Computed values

1. SnY$_2$ in P6$_3$/mmc: r2SCAN formation energy -0.66 eV/atom